Calculated properties

LaAg3Au (No. 11) / DFT (r2SCAN) / reflectance (450 nm) 50 % / reflectance (550 nm) 56 % / reflectance (633 nm) 63 % / reflectance (650 nm) 64 %
BaPt3 (No. 166) / DFT (r2SCAN) / reflectance (450 nm) 50 % / reflectance (550 nm) 55 % / reflectance (633 nm) 55 % / reflectance (650 nm) 55 %
Ba2Au6AlGe (Immm) / DFT (r2SCAN) / reflectance (450 nm) 40 % / reflectance (550 nm) 48 % / reflectance (633 nm) 54 % / reflectance (650 nm) 55 %
SrPdCuSb2 (No. 129) / DFT (r2SCAN) / reflectance (450 nm) 32 % / reflectance (550 nm) 35 % / reflectance (633 nm) 56 % / reflectance (650 nm) 57 %
Y8SiTe4S3 (R-3m) / r2SCAN+rVV10 / reflectance (450 nm) 29 % / reflectance (550 nm) 32 % / reflectance (633 nm) 40 % / reflectance (650 nm) 42 %
Mg3ZrIr4 (P4/mmm) / DFT (r2SCAN) / reflectance (450 nm) 52 % / reflectance (550 nm) 61 % / reflectance (633 nm) 58 % / reflectance (650 nm) 57 %
Zr2Bi (I4/mmm) / DFT (r2SCAN) / reflectance (450 nm) 41 % / reflectance (550 nm) 45 % / reflectance (633 nm) 50 % / reflectance (650 nm) 52 %
NiRhO4 (No. 65) / r2SCAN+U / reflectance (450 nm) 25 % / reflectance (550 nm) 44 % / reflectance (633 nm) 51 % / reflectance (650 nm) 51 %
TiPtP (No. 189) / DFT (r2SCAN) / reflectance (450 nm) 48 % / reflectance (550 nm) 51 % / reflectance (633 nm) 53 % / reflectance (650 nm) 52 %
half-Heusler ZrNiSb / DFT (r2SCAN) / reflectance (450 nm) 46 % / reflectance (550 nm) 42 % / reflectance (633 nm) 35 % / reflectance (650 nm) 34 %
Sc3PtGe3 (No. 12) / DFT (r2SCAN) / reflectance (450 nm) 46 % / reflectance (550 nm) 44 % / reflectance (633 nm) 46 % / reflectance (650 nm) 47 %
AgZn2Al (No. 47) / DFT (r2SCAN) / reflectance (450 nm) 71 % / reflectance (550 nm) 80 % / reflectance (633 nm) 80 % / reflectance (650 nm) 80 %
NiPd4AlP (No. 123) / DFT (r2SCAN) / reflectance (450 nm) 56 % / reflectance (550 nm) 63 % / reflectance (633 nm) 67 % / reflectance (650 nm) 68 %
Sr3Ag2 (No. 127) / DFT (r2SCAN) / reflectance (450 nm) 61 % / reflectance (550 nm) 62 % / reflectance (633 nm) 65 % / reflectance (650 nm) 68 %
La2Zn4AlSi3 (No. 115) / DFT (r2SCAN) / reflectance (450 nm) 55 % / reflectance (550 nm) 56 % / reflectance (633 nm) 56 % / reflectance (650 nm) 56 %
face-centered cubic Gd / DFT (r2SCAN) / reflectance (450 nm) 45 % / reflectance (550 nm) 47 % / reflectance (633 nm) 46 % / reflectance (650 nm) 46 %